DFT results

the reaction Ru(CH2CHCHCH2)(PhEt)* → Ru(PhEt)* + CH2CHCHCH2* on Ru(0001) precovered with 10.1 H per nm², 1.59 nm² cell, PhEt: ethylbenzene | rev-vdW-DF2 (remark: this method missed its lab check on clean surfaces' barriers; an adsorbate's ring lies on the surface, and has nearly left its metal; the barrier may be far too high, as the path may not begin at the reactant's lowest pose; the search may have missed a lower arrangement of the layer; the saddle is mainly another motion than the bond's breaking) | activation barrier relative to the adsorbed reactant 1.73 eV
HCHO* dissociation to CH2* + O* on CH2CHCHCH2/Mo(110) with 1.8 CH2CHCHCH2 species/nm², simulation cell of 1.12 nm² in the surface plane | rev-vdW-DF2 (remark: this method missed its lab check on clean surfaces' barriers; the layer has a lower arrangement that the search missed) | activation barrier relative to the adsorbed reactant 0.45 eV | activation barrier for the back reaction starting from separately adsorbed products 2.04 eV | ΔE_TS relative to the clean surface (gas-phase reference for both) 0.00 eV
reaction Ir(MeCp)(cod)* → Ir(MeCp)* + cod* on Ir(211) precovered with 5.5 H per nm², 1.82 nm² cell, cod: 1,5-cyclooctadiene | RPBE//rev-vdW-DF2 (remark: an adsorbate's ring lies on the surface, and has nearly left its metal; the barrier may be far too high, as the path may not begin at the reactant's lowest pose; a lower path may have been missed; the reactant is unbound in this method, so this means little) | activation barrier relative to the adsorbed reactant 1.15 eV
surface reaction cyclo[C(CHCH2)CH(O)CHCHCH](ads) → cyclo[C(CHCH)CH(O)CHCHCH](ads) + H(ads) on Rh(100) | RPBE//rev-vdW-DF2 | activation barrier relative to the adsorbed reactant 0.71 eV
C54-TiSi2(111) surface step SiH3CH3(a) → SiH2CH3(a) + H(a) (Si-terminated, 3.7 N(CH3)2/nm² preadsorbed), simulation cell of 1.36 nm² in the surface plane | rev-vdW-DF2 (remark: this method missed its lab check on clean surfaces' barriers; the barrier may be too high, as the path starts above the reactants' lowest state; the layer rearranges into a higher form than its reference, and a lower one may exist) | activation barrier relative to the adsorbed reactant 0.73 eV | activation barrier for the back reaction starting from separately adsorbed products 0.90 eV | E_a,app (from the gas-phase reactant) 0.43 eV
splitting of SiH3SiH* into SiH3* + SiH* on the mixed cobalt/silicon-terminated CoSi2(110) surface | optB88-vdW//rev-vdW-DF2 (remark: the same calculation in rev-vdW-DF2 missed its lab check; the barrier may be far too high, as the path may not begin at the reactant's lowest pose) | activation barrier relative to the adsorbed reactant 0.93 eV
dissociation of adsorbed NH into adsorbed H and N on Pt(111) | optB88-vdW//rev-vdW-DF2 (remark: the same calculation in rev-vdW-DF2 missed its lab check) | activation barrier relative to the adsorbed reactant 1.35 eV
reaction Ru(EtCp)* → Ru* + (EtCp)* on Al/Ru-terminated RuAl(110) | optB88-vdW//rev-vdW-DF2 (remark: the same calculation in rev-vdW-DF2 missed its lab check; DFT didn't follow the whole path) | activation barrier relative to the adsorbed reactant 1.94 eV
decomposition SiI3OH* → SiI3* + OH* on MoSi2(110) (tetragonal, Mo/Si-terminated) | RPBE//rev-vdW-DF2 | activation barrier relative to the adsorbed reactant 1.14 eV | E_a,app (from the gas-phase reactant) -0.18 eV
the reaction N(CH3)3* → CH3N(CH2)CH3* + H* on Al/Cu-terminated η2-CuAl(001) (axes b < c < a) | rev-vdW-DF2 (remark: this method missed its lab check) | activation barrier relative to the adsorbed reactant 1.50 eV | E_a,app (from the gas-phase reactant) 0.26 eV
the reaction SiH3CH3* → SiH2CH3* + H* on Co/Si-terminated CoSi(100) precovered with 1.3 iPr-amd per nm², 1.56 nm² cell, iPr-amd: N,N'-diisopropylacetamidinate | r2SCAN+rVV10//rev-vdW-DF2 (remark: the same calculation in rev-vdW-DF2 missed its lab check on clean surfaces' barriers; it may split as it lands; the slab's lower magnetic state isn't used) | activation barrier relative to the adsorbed reactant 0.21 eV
reaction Al(C2H5)3* → Al(C2H5)2* + C2H5* on Al-terminated γ-TiAl(110) precovered with 6.6 C2H5 per nm², simulation cell of 1.37 nm² in the surface plane | RPBE//rev-vdW-DF2 (remark: the surface itself rearranges; an adsorbed state may be short-lived; the barrier may be too high, as the path starts above the reactants' lowest state; the saddle has no imaginary mode on a rigid slab; the layer rearranges into a higher form than its reference, and a lower one may exist; may include a further rebuilding of the surface; the reactant is unbound in this method, so this means little) | activation barrier relative to the adsorbed reactant 5.18 eV